First-principles data

When PdK₂P₂ in Cmcm is calculated with r²SCAN, the highest principal lattice thermal conductivity (LTC) at 300 K from an r2SCAN phonon BTE calculation is 1.45 W/(m K).
We ran r2SCAN+rVV10 on ScSbS₃ in Pnma (temperature: 300) and found that its highest principal lattice thermal conductivity (LTC) at 300 K from an r2SCAN phonon BTE calculation is 5.29 W/(m K), its average lattice thermal conductivity κL at 300 K without isotope scattering (Boltzmann transport equation, r2SCAN) is 2.67 W/(m K), its four-phonon contribution to the total scattering rate of heat-carrying phonons at 300 K (BTE, r2SCAN) is 11.2 %, its phonon mean-free-path at a normalised accumulated thermal conductivity of 0.5 at 300 K (Peierls–Boltzmann equation, r²SCAN) is 13.1 nm, its lattice thermal conductivity along the a axis at 300 K from the Boltzmann transport equation with r2SCAN is 1.50 W/(m K) and its BTE-calculated b-direction phonon thermal conductivity κph at 300 K in r2SCAN is 5.29 W/(m K).
We ran r2SCAN+rVV10 on In₃SbTe₃ in Cm (temperature: 300, grain: 20) and found that its highest principal lattice thermal conductivity (LTC) at 300 K from an r2SCAN phonon BTE calculation is 2.49 W/(m K), its average lattice thermal conductivity κL at 300 K without isotope scattering (Boltzmann transport equation, r2SCAN) is 1.67 W/(m K), its four-phonon contribution to the total scattering rate of heat-carrying phonons at 300 K (BTE, r2SCAN) is 29.2 %, its phonon mean-free-path at a normalised accumulated thermal conductivity of 0.5 at 300 K (Peierls–Boltzmann equation, r²SCAN) is 19.6 nm, its lattice thermal conductivity along the a axis at 300 K from the Boltzmann transport equation with r2SCAN is 1.23 W/(m K) and its BTE-calculated b-direction phonon thermal conductivity κph at 300 K in r2SCAN is 2.49 W/(m K).
When Ag2BeSiS4 in I-4 is calculated with r²SCAN, the highest principal lattice thermal conductivity (LTC) at 300 K from an r2SCAN phonon BTE calculation is 1.50 W/(m K).
We ran r2SCAN+rVV10 on ZrS2 in P-3m1 and found that its highest principal lattice thermal conductivity (LTC) at 300 K from an r2SCAN phonon BTE calculation is 16.69 W/(m K).
We ran r²SCAN on BaZnO2 in P3121 and found that its highest principal lattice thermal conductivity (LTC) at 300 K from an r2SCAN phonon BTE calculation is 3.17 W/(m K) and its increase in κL from natural abundance to isotopically pure at 300 K in r2SCAN is 0.35 %.
We ran r²SCAN on SrTeO₄ in Pbcn and found that its highest principal lattice thermal conductivity (LTC) at 300 K from an r2SCAN phonon BTE calculation is 3.95 W/(m K).
We ran r²SCAN on Al₃GaN₄ in Pm and found that its highest principal lattice thermal conductivity (LTC) at 300 K from an r2SCAN phonon BTE calculation is 174.80 W/(m K).
When InCu₂S₃ in Cc (temperature: 300) is calculated with r²SCAN (remark: without scattering by electrons; metallic, and in good metals electrons carry most of the heat; the lattice part leaves out scattering by electrons, so may be too high), the highest principal lattice thermal conductivity (LTC) at 300 K from an r2SCAN phonon BTE calculation is 13.57 W/(m K), the average lattice thermal conductivity κL at 300 K without isotope scattering (Boltzmann transport equation, r2SCAN) is 12.89 W/(m K), the lattice thermal conductivity along the a axis at 300 K from the Boltzmann transport equation with r2SCAN is 13.27 W/(m K), the BTE-calculated b-direction phonon thermal conductivity κph at 300 K in r2SCAN is 12.12 W/(m K) and the κph ∥ c (300 K, BTE, r2SCAN) is 13.25 W/(m K).
We ran r2SCAN+rVV10 on HgZnSeS in R3m and found that its highest principal lattice thermal conductivity (LTC) at 300 K from an r2SCAN phonon BTE calculation is 2.06 W/(m K).
When LaTaN3 in P21/c is calculated with r²SCAN, the highest principal lattice thermal conductivity (LTC) at 300 K from an r2SCAN phonon BTE calculation is 6.79 W/(m K).
We ran r2SCAN+rVV10 on AlInCu₂Te₄ in I4̄ and found that its highest principal lattice thermal conductivity (LTC) at 300 K from an r2SCAN phonon BTE calculation is 8.50 W/(m K) and its increase in lattice thermal conductivity on isotopic purification at 300 K (dispersion-corrected r2SCAN) is 1.49 %.
We ran r²SCAN on O3-ScNaO₂ in R3̄m and found that its highest principal lattice thermal conductivity (LTC) at 300 K from an r2SCAN phonon BTE calculation is 15.42 W/(m K).
We ran r²SCAN on Cu2CdSnSeS3 in Cm and found that its highest principal lattice thermal conductivity (LTC) at 300 K from an r2SCAN phonon BTE calculation is 5.80 W/(m K).
When HgMgTe₂ in P4̄m2 is calculated with r2SCAN+rVV10, the highest principal lattice thermal conductivity (LTC) at 300 K from an r2SCAN phonon BTE calculation is 1.30 W/(m K).
When BiNdO₃ in R3c is calculated with r²SCAN, the highest principal lattice thermal conductivity (LTC) at 300 K from an r2SCAN phonon BTE calculation is 3.34 W/(m K).
When stannite SnZnAg₂S₄ is calculated with r²SCAN, the highest principal lattice thermal conductivity (LTC) at 300 K from an r2SCAN phonon BTE calculation is 1.60 W/(m K) and the increase in κL from natural abundance to isotopically pure at 300 K in r2SCAN is 0.81 %.
When LaSbO₄ in Pbcn is calculated with r²SCAN, the highest principal lattice thermal conductivity (LTC) at 300 K from an r2SCAN phonon BTE calculation is 3.41 W/(m K).
When chalcopyrite BeSiAs₂ is calculated with r²SCAN, the highest principal lattice thermal conductivity (LTC) at 300 K from an r2SCAN phonon BTE calculation is 124.89 W/(m K).
When kesterite Ag2ZnGeS4 in I-4 is calculated with r2SCAN+rVV10, the highest principal lattice thermal conductivity (LTC) at 300 K from an r2SCAN phonon BTE calculation is 0.72 W/(m K).
When LiBiSi2O6 in C2/c is calculated with r²SCAN, the highest principal lattice thermal conductivity (LTC) at 300 K from an r2SCAN phonon BTE calculation is 3.34 W/(m K).
When AlGaZn₃O₆ in R3m is calculated with r²SCAN, the highest principal lattice thermal conductivity (LTC) at 300 K from an r2SCAN phonon BTE calculation is 15.91 W/(m K).
When In₃CuP₂S₂ in P4̄m2 is calculated with r2SCAN+rVV10, the highest principal lattice thermal conductivity (LTC) at 300 K from an r2SCAN phonon BTE calculation is 9.85 W/(m K).
When PbAs₂O₆ in P3̄1m is calculated with r²SCAN, the highest principal lattice thermal conductivity (LTC) at 300 K from an r2SCAN phonon BTE calculation is 10.36 W/(m K).
We ran r2SCAN+rVV10 on HgMg₂S₃ in Cmc2₁ (temperature: 300) and found that its highest principal lattice thermal conductivity (LTC) at 300 K from an r2SCAN phonon BTE calculation is 2.88 W/(m K), its average lattice thermal conductivity κL at 300 K without isotope scattering (Boltzmann transport equation, r2SCAN) is 2.18 W/(m K), its four-phonon contribution to the total scattering rate of heat-carrying phonons at 300 K (BTE, r2SCAN) is 27.3 %, its phonon mean-free-path at a normalised accumulated thermal conductivity of 0.5 at 300 K (Peierls–Boltzmann equation, r²SCAN) is 9.7 nm, its lattice thermal conductivity along the a axis at 300 K from the Boltzmann transport equation with r2SCAN is 1.72 W/(m K) and its BTE-calculated b-direction phonon thermal conductivity κph at 300 K in r2SCAN is 1.83 W/(m K).
When In₂HgO₄ in Fd3̄m is calculated with r²SCAN, the highest principal lattice thermal conductivity (LTC) at 300 K from an r2SCAN phonon BTE calculation is 4.29 W/(m K).
We ran r²SCAN on cubic spinel Ga₂ZnO₄ and found that its highest principal lattice thermal conductivity (LTC) at 300 K from an r2SCAN phonon BTE calculation is 23.80 W/(m K).
We ran r²SCAN on Al₂TeO₆ in P4₂/mnm and found that its highest principal lattice thermal conductivity (LTC) at 300 K from an r2SCAN phonon BTE calculation is 35.65 W/(m K).
When Sc₂YN₃ in P3̄m1 is calculated with r²SCAN, the highest principal lattice thermal conductivity (LTC) at 300 K from an r2SCAN phonon BTE calculation is 16.41 W/(m K).
We ran r2SCAN+rVV10 on SnHgLi₂Te₄ in I4̄2m and found that its highest principal lattice thermal conductivity (LTC) at 300 K from an r2SCAN phonon BTE calculation is 1.63 W/(m K).
We ran r2SCAN+rVV10 on Y₂TeS₂ in Immm and found that its highest principal lattice thermal conductivity (LTC) at 300 K from an r2SCAN phonon BTE calculation is 5.72 W/(m K).
When LaTeCl in P4/nmm is calculated with r2SCAN+rVV10, the highest principal lattice thermal conductivity (LTC) at 300 K from an r2SCAN phonon BTE calculation is 4.59 W/(m K).